Simulation summary

| formula | space group | case | functional | remark | result |
|---|---|---|---|---|---|
| amorphous InGaZnO_x (In/Ga/Zn molar ratio 3/1/1) | - | Zn atom (neighbours O at 1.98, 2.02, 2.08, 2.14 and 2.17 Å; nearest metal In at 2.89 Å), sample 7, generated by quenching, no defect introduced | HSE06 ΔSCF on r²SCAN geometries | not checked against measurements; a learned potential made the glass | ΔBE(Zn 2p) relative to the Zn mean in the defect-free film -0.02 eV |
| RuTi | Pm-3m | Au migration by the vacancy mechanism, on Ru's site, paired with a vacancy of Ru | RPBE on r²SCAN geometries | not checked against measurements | vacancy–solute binding energy, positive for attraction 0.24 eV |
| hydroxylated α-cristobalite SiO2(101) (single silanols, 4.9 OH/nm²) | - | band of the La-O stretch of O bonded to Hf and La (mixed with the skeletal bend at Hf bonded to three N and O; 2 modes per cell) at the reacting site after the step La-O-H* + Hf(NMe2)4 → La-O-Hf(NMe2)3* + HNMe2 (earlier: LaCp3 binds at O-H and loses Cp as CpH, then H2O replaces the grafted group's Cp with OH, releasing CpH (twice)), cell area 1.6 nm² | DFT (PBEsol) | another conformer than in r2SCAN+rVV10; other bonds also changed, which the equation doesn't show; the product may have lower forms | average length of the bonds undergoing the stretching vibration 2.228 Å |
| the product complex of the gas-phase ligand exchange MoCp2Cl2 + Al(CH3)3 → Mo(CH3)Cp2Cl + Al(CH3)2Cl | - | singlet | r²SCAN-D4//ωB97X-D3(BJ) | not checked against measurements; spin-contaminated | ΔH_298 with respect to the isolated reactants -160.0 kJ mol⁻¹ |
| amorphous InGaZnO_x (In/Ga/Zn molar ratio 3/2/1) | - | Ga atom (bonded to 4 O; 3.79 Å from the defect) at interstitial H (charge -1; as a hydroxyl; nearest metals Ga at 2.4 Å, In at 2.8 Å, In at 3.0 Å, In at 3.2 Å and Ga at 3.2 Å) | DFT (r2SCAN) | not checked against measurements; a learned potential made the glass; it may ionize in a larger cell; metals trap two of the electrons, and in HSE06 such forms are almost never as stable as charge +1; includes a lasting rearrangement of the glass; without the cell's charged background, about 0.2 eV higher per unit of positive charge; with the core hole its sign may differ | initial-state ΔBE(Ga 1s) vs. the Ga mean in the defect-free film -0.08 eV; initial-state Ga 1s core-level shift (CLS) from the same atom's binding energy in the pristine structure -0.01 eV |
| monoclinic HfO2 | P21/c | Si on Hf's site next to Sr on Hf's site, charge -1, spin 1/2, about C1 symmetry, nucleus: O with 1 O at 2.08 Å and 3 Hf at 2.10 to 2.16 Å, with the most spin | DD-PBE0 on HSE06 geometries | this charge is never the stable one | a_iso(¹⁷O) -76.1 MHz; ¹⁷O anisotropic hfi parameter (A∥ − a)/2 -82.6 MHz; eQV_zz/h at the ¹⁷O nucleus -6.85 MHz; Voronoi atomic spin population ρ 0.500 electrons |
| gaseous ReS2 | - | name: rhenium disulfide | G0W0@ωB97X-D3(BJ)//ωB97X-D3(BJ) | not checked against measurements | E_B of occupied level 13 (numbered from the HOMO, degenerate levels grouped) 12.4 eV; E_B of occupied level 14 (numbered from the HOMO, degenerate levels grouped) 12.7 eV; E_B of occupied level 15 (numbered from the HOMO, degenerate levels grouped) 13.1 eV; E_B of occupied level 16 (numbered from the HOMO, degenerate levels grouped) 20.8 eV; E_B of occupied level 17 (numbered from the HOMO, degenerate levels grouped) 21.5 eV |
| Al3Sc | Pm-3m | L12 structure, in uniaxial strain normal to (100), lateral lattice held | DFT (r2SCAN) | - | relative change in volume ΔV/V_0 under 1.2% tensile strain 1.2 %; relative change in volume ΔV/V_0 under 3% tensile strain 3.0 %; relative change in volume ΔV/V_0 under 6% tensile strain 6.0 %; relative change in volume ΔV/V_0 under 9% tensile strain 9.0 %; relative change in volume ΔV/V_0 under 12% tensile strain 12.0 % |
| aqueous conversion of [Ce(C2O4)(H2O)7]⁺ (capped square antiprismatic, doublet, ligand bound by 2 carboxyl O) to [Ce(C2O4)(H2O)5]⁺ (capped trigonal prismatic, doublet, ligand bound by 2 carboxyl O) | - | balanced by liquid water; ligand, in any protonation state: oxalate | ωB97M-V/SMD//B3LYP-D4 with no outer waters | not checked against measurements | standard ΔG at 25 °C 4.1 kJ mol⁻¹ |
| symmetric Σ7 (321)[-111] tilt grain boundary in NiAl (CsCl structure) decorated with Ru on Ni sites | - | solute coverage of 1.09 nm⁻² | LAK + Landauer transport | the same calculation in r2SCAN missed its lab check on pure metals' clean boundaries; may not be converged | excess specific resistance relative to the clean boundary 0.104 fΩ m²; areal resistance 0.895 fΩ m²; electron reflection coefficient R (mean) 48.3 %; ballistic Landauer conductance per unit area 0.5394 ×10¹⁵ S/m² |
| substitutional Ru on Al sites at the Al3Sc(111)/O-terminated α-quartz SiO2(0001) coincidence interface | - | area per solute 0.87 nm², supercell with 3:4 surface cells, rotation angle 30°, in-plane strains in SiO2 of 1.7% and 1.7% | RPBE | the same calculation in r2SCAN missed its lab check; an idealized interface, with no sites tried inside the SiO2; the partner has distorted; a lower structure may exist; the conductor would break within itself first; the fracture surfaces are metastable; the bare oxygen-rich face may have a lower form | Δ(2γ_int) per solute atom in the Rice-Wang model, solute on the Al3Sc fracture surface (negative = embrittling) 0.57 eV |
| the reaction CH3OH* → CH3* + OH* on Ru(0001) precovered with 2.0 CH2CHCHCH2 per nm² | - | 1.02 nm² cell | rev-vdW-DF2 | a structure isn't fully relaxed; a lower path, on which other bonds change too, may exist | C-O bond length in the transition state (breaking bond) 2.61 Å; TS imaginary mode frequency with a frozen slab (absolute value) 150 cm⁻¹; net charge on the adsorbate at the saddle point (Bader partitioning) -0.52 e; zero-point energy correction to the forward activation energy -0.21 eV |